Calculated properties

monoclinic In₂Ga₃AlAs₆ (Cm), -2% uniaxial strain along [100] by DFT (PBEsol) → longest center-to-vertex distance in the As coordination polyhedron 2.604 angstrom, average lateral strain 0.475 %
monoclinic TaTi₂SnSe₈ (P2/m) by DFT-LDA (remark: doubtful: it includes the strain energy of another functional's geometry) → formation enthalpy -0.84 eV/atom
HfTiO4 (Pmmm) by PBE0 → calculated band gap 4.08 eV; vs observed: HfTiO4 (orthorhombic, Pbcn): optical gap = 3.42 eV (film, annealed, indirect allowed transition, XPS Hf:Ti 0.38:0.62, optical absorption)
orthorhombic W₂MoO₉ (Cmmm), -4.5% biaxial strain in the (010) plane, other dimensions held by HSE06@PBE → calculated band gap 1.95 eV
monoclinic Pb₃Ge (C2/m) by DFT (PBEsol) → calculated band gap 0.00 eV
orthorhombic PtNiGe₂ (Pmc2₁), +1.2% biaxial strain in the (001) plane by DFT (PBEsol) → mean atomic volume 15.2 Å^3/atom
rhombohedral AuAsO₂ (R-3m) by DFT (PBEsol) (remark: doubtful: the gap is so narrow that the bands may be inverted) → orientationally averaged effective hole mass (harmonic average) 1.387 m_0
cubic TiS₂ (Fd-3m), +2.25% biaxial strain in the (001) plane, other dimensions held by PET-OMAD-S+D3(BJ) (machine-learned potential) → lowest optical phonon frequency at Γ (imaginary shown as negative) 107.0 cm⁻¹